Simulation summary

Within PBE0-D3(BJ)/SMD//B3LYP-D4 with 12 explicit outer waters, the aqueous half-reaction [MoOF3(H2O)2] + H⁺ + e⁻ ⇌ [MoF3(OH)(H2O)2] (remark: the method's mean absolute error on like measurements is 0.19 V) is found to have a standard electrode potential relative to the standard hydrogen electrode (SHE) of -0.30 V. the aqueous half-reaction [Cr(OH)2(H2O)4]⁺ + H⁺ + e⁻ ⇌ [Cr(OH)(H2O)4]⁺ + H2O was studied in ωB97M-V/SMD//B3LYP-D4 with no outer waters (remark: this method missed its lab check; the method's mean absolute error on like measurements is 0.49 V), where its standard electrode potential relative to the standard hydrogen electrode (SHE) equals -0.10 V. the 2H⁺/2e⁻ reduction of [SnCl(OH)₄(H₂O)]⁻ to [SnCl(OH)₂]⁻ and 3 H₂O in water was studied in r2SCAN-D4/SMD//B3LYP-D4 with no outer waters (remark: the same calculation in ωB97M-V/SMD missed its lab check; the method's mean absolute error on like measurements is 0.26 V), where its standard electrode potential relative to the standard hydrogen electrode (SHE) equals 0.22 V. Within r2SCAN-D4/SMD//B3LYP-D4 with 12 explicit outer waters, the half-reaction [Ce(OH)₃(H₂O)₄]⁺(aq) + H⁺(aq) + e⁻ → [Ce(OH)₂(H₂O)₅]⁺(aq) (remark: the method's mean absolute error on like measurements is 0.30 V; Ce's f orbital was held fixed, which can move it by several kJ/mol) is found to have a standard electrode potential relative to the standard hydrogen electrode (SHE) of 0.54 V. the aqueous half-reaction [SbOCl2(OH)3]²⁻ + 2 H⁺ + 2 e⁻ ⇌ [SbCl2(OH)3]²⁻ + H2O was studied in LC-ωPBE-D3(BJ)/SMD//B3LYP-D4 with no outer waters (remark: the same calculation in ωB97M-V/SMD missed its lab check; the method's mean absolute error on like measurements is 0.44 V), where its standard electrode potential relative to the standard hydrogen electrode (SHE) equals 0.88 V. Within ωB97M-V/SMD//B3LYP-D4 with no outer waters, the aqueous half-reaction [RuO2F2(H2O)] + H2O + 2 H⁺ + 2 e⁻ ⇌ [RuF2(OH)2(H2O)2] (remark: this method missed its lab check; the method's mean absolute error on like measurements is 0.49 V) is found to have a standard electrode potential relative to the standard hydrogen electrode (SHE) of 1.52 V. the aqueous half-reaction [MoO2(OH)(H2O)3]⁺ + e⁻ ⇌ [MoO(OH)3(H2O)] + H2O was studied in PBE0-D3(BJ)/SMD//B3LYP-D4 with 12 explicit outer waters (remark: the method's mean absolute error on like measurements is 0.19 V), where its standard electrode potential relative to the standard hydrogen electrode (SHE) equals 0.19 V. the aqueous half-reaction [Ge(OH)3(H2O)2]⁺ + 2 H⁺ + 2 e⁻ ⇌ [Ge(OH)(H2O)2]⁺ + 2 H2O was studied in ωB97M-V/SMD//B3LYP-D4 with 12 explicit outer waters (remark: the method's mean absolute error on like measurements is 0.19 V), where its standard electrode potential relative to the standard hydrogen electrode (SHE) equals -0.22 V. Within PBE0-D3(BJ)/SMD//B3LYP-D4 with 12 explicit outer waters, the aqueous half-reaction [IrCl5(H2O)]⁻ + e⁻ ⇌ [IrCl5(H2O)]²⁻ (remark: the method's mean absolute error on like measurements is 0.19 V) is found to have a standard electrode potential relative to the standard hydrogen electrode (SHE) of 1.12 V. the aqueous-phase redox equilibrium [Co(C₃H₂O₄)(H₂O)₄]⁺ + e⁻ ⇌ [Co(C₃H₂O₄)(H₂O)₄]⁰ (ligand, in any protonation state: malonate) was studied in r2SCAN-D4/SMD//B3LYP-D4 with no outer waters and a literature proton hydration energy (remark: the same calculation in ωB97M-V/SMD missed its lab check; the method's mean absolute error on like measurements is 0.26 V), where its standard electrode potential relative to the standard hydrogen electrode (SHE) equals 0.91 V. the aqueous-phase redox equilibrium [Ru(SO₄)(H₂O)₅]⁺ + e⁻ ⇌ [Ru(SO₄)(H₂O)₅]⁰ (ligand, in any protonation state: sulfate) was studied in ωB97M-V/SMD//B3LYP-D4 with 12 explicit outer waters (remark: the method's mean absolute error on like measurements is 0.19 V; a structure keeps a stray imaginary mode), where its standard electrode potential relative to the standard hydrogen electrode (SHE) equals 0.30 V. the aqueous half-reaction [VO2Cl2]⁻ + H2O + e⁻ ⇌ [VOCl2(OH)2]²⁻ was studied in PBE0-D3(BJ)/SMD//B3LYP-D4 with 12 explicit outer waters (remark: the method's mean absolute error on like measurements is 0.19 V), where its standard electrode potential relative to the standard hydrogen electrode (SHE) equals 0.56 V. Within PBE0-D3(BJ)/SMD//B3LYP-D4 with no outer waters and a literature proton hydration energy, the aqueous half-reaction [Cu(C2F3O2)(H2O)5]⁺ + e⁻ ⇌ [Cu(C2F3O2)(H2O)3] + 2 H2O (ligand, in any protonation state: trifluoroacetate) (remark: the same calculation in ωB97M-V/SMD missed its lab check; the method's mean absolute error on like measurements is 0.38 V) is found to have a standard electrode potential relative to the standard hydrogen electrode (SHE) of 0.33 V. the aqueous half-reaction [Mn(NH3)3(H2O)3]³⁺ + e⁻ ⇌ [Mn(NH3)3(H2O)3]²⁺ was studied in ωB97M-V/C-PCM//B3LYP-D4 with no outer waters and a literature proton hydration energy (remark: the same calculation in ωB97M-V/SMD missed its lab check), where its standard electrode potential relative to the standard hydrogen electrode (SHE) equals 2.00 V. Within ωB97M-V/SMD//B3LYP-D4 with no outer waters and a literature proton hydration energy, the aqueous half-reaction [Fe(NH3)3(H2O)3]³⁺ + e⁻ ⇌ [Fe(NH3)3(H2O)3]²⁺ (remark: this method missed its lab check; the method's mean absolute error on like measurements is 0.49 V) is found to have a standard electrode potential relative to the standard hydrogen electrode (SHE) of 1.52 V. the aqueous half-reaction [WO2(OH)(H2O)3]⁺ + e⁻ ⇌ [WO(OH)3(H2O)2] was studied in ωB97M-V/SMD//B3LYP-D4 with no outer waters and a literature proton hydration energy (remark: this method missed its lab check; the method's mean absolute error on like measurements is 0.49 V), where its standard electrode potential relative to the standard hydrogen electrode (SHE) equals -0.08 V. the aqueous half-reaction [Ir(NH3)6]⁴⁺ + e⁻ ⇌ [Ir(NH3)6]³⁺ was studied in r2SCAN-D4/SMD//B3LYP-D4 with 12 explicit outer waters (remark: the method's mean absolute error on like measurements is 0.30 V), where its standard electrode potential relative to the standard hydrogen electrode (SHE) equals 2.26 V. Within ωB97M-V/SMD//B3LYP-D4 with no outer waters, the aqueous half-reaction [WO2(OH)2(H2O)2] + H⁺ + e⁻ ⇌ [WO(OH)3(H2O)2] (remark: this method missed its lab check; the method's mean absolute error on like measurements is 0.49 V) is found to have a standard electrode potential relative to the standard hydrogen electrode (SHE) of -0.49 V. Within r2SCAN-D4/SMD//B3LYP-D4 with 12 explicit outer waters, the aqueous half-reaction [SeO4]²⁻ + 2 H⁺ + 2 e⁻ ⇌ [SeO3]²⁻ + H2O (remark: the method's mean absolute error on like measurements is 0.30 V) is found to have a standard electrode potential relative to the standard hydrogen electrode (SHE) of 0.67 V. the half-reaction [Fe(OH)₂(H₂O)₄]⁺(aq) + H⁺(aq) + e⁻ → [Fe(OH)(H₂O)₅]⁺(aq) was studied in ωB97M-V/C-PCM//B3LYP-D4 with no outer waters (remark: the same calculation in ωB97M-V/SMD missed its lab check), where its standard electrode potential relative to the standard hydrogen electrode (SHE) equals 1.10 V. Within r2SCAN-D4/SMD//B3LYP-D4 with no outer waters and a literature proton hydration energy, the aqueous half-reaction [WO2(OH)2(H2O)2] + e⁻ ⇌ [WO(OH)4(H2O)]⁻ (remark: the same calculation in ωB97M-V/SMD missed its lab check; the method's mean absolute error on like measurements is 0.26 V) is found to have a standard electrode potential relative to the standard hydrogen electrode (SHE) of -1.08 V. Within PBE0-D3(BJ)/SMD//B3LYP-D4 with no outer waters, the aqueous half-reaction [VO(H2O)5]²⁺ + H⁺ + e⁻ ⇌ [V(OH)(H2O)5]²⁺ (remark: the same calculation in ωB97M-V/SMD missed its lab check; the method's mean absolute error on like measurements is 0.38 V) is found to have a standard electrode potential relative to the standard hydrogen electrode (SHE) of 0.61 V. the aqueous-phase redox equilibrium [Fe(C₂O₄)(H₂O)₄]⁺ + e⁻ ⇌ [Fe(C₂O₄)(H₂O)₄]⁰ (ligand, in any protonation state: oxalate) was studied in LC-ωPBE-D3(BJ)/SMD//B3LYP-D4 with no outer waters and a literature proton hydration energy (remark: the same calculation in ωB97M-V/SMD missed its lab check; the method's mean absolute error on like measurements is 0.44 V), where its standard electrode potential relative to the standard hydrogen electrode (SHE) equals 1.19 V. Within ωB97M-V/SMD//B3LYP-D4 with no outer waters and a literature proton hydration energy, the aqueous half-reaction [Co(NO3)(H2O)5]²⁺ + e⁻ ⇌ [Co(NO3)(H2O)5]⁺ (ligand, in any protonation state: nitrate) (remark: this method missed its lab check; the method's mean absolute error on like measurements is 0.49 V) is found to have a standard electrode potential relative to the standard hydrogen electrode (SHE) of 2.69 V.